First-principles data

With HSE06, we obtain for CaBiScSe4 (space group P2/m) a calculated E_gap of 1.31 eV.
Calculations on AgSc5S8 (space group C2/m) with G0W0 with spin-orbit coupling yield a calculated E_gap of 1.63 eV.
With G0W0 with spin-orbit coupling, we obtain for La4Se7S (space group P1) a calculated E_gap of 0.76 eV.
Calculations on Sm3TaO4Br6 (space group P63/m) with r2SCAN+rVV10 (remark: 4f levels left out) yield a calculated E_gap of 3.13 eV.
Calculations on Y18Cu6GeSi5S42 (space group R3) with r2SCANh yield a calculated E_gap of 2.71 eV.
With r2SCAN+rVV10, we obtain for Tl2HfBr6 (space group R-3) a calculated E_gap of 3.36 eV.
With DD-RSH-CAM with spin-orbit coupling, we obtain for As2Te2S (space group C2/m) a calculated E_gap of 0.77 eV.
Calculations on AgMg2AlSe4 (space group I-42m) (start: HSE06) with G0W0@HSE06 with spin-orbit coupling yield a calculated E_gap of 3.65 eV.
Calculations on Ba2Pt5Ge3 (space group Ibam) with r2SCAN yield a calculated E_gap of 0.00 eV.
With an optimally tuned hybrid with spin-orbit coupling, we obtain for CuCd2GaSe4 (space group I-42m) a calculated E_gap of 1.59 eV.
With HSE06, we obtain for Cu2BeGeSe4 (space group I-4) a calculated E_gap of 1.35 eV.
With r2SCAN, we obtain for Lu3SnO (space group Pm-3m) a calculated E_gap of 0.00 eV.
Calculations on Er2WO6 (space group P2/c) with HSE06 (remark: 4f levels left out) yield a calculated E_gap of 4.84 eV.
Calculations on Tb4ZnSi3 (space group Pmm2) with r2SCAN (remark: 4f levels left out) yield a calculated E_gap of 0.00 eV.
With HSE06, we obtain for AlTaO4 (space group I41md) a calculated E_gap of 4.31 eV.
With r2SCANh, we obtain for Ca7MgNb16O32 (space group Cm) a calculated E_gap of 2.03 eV.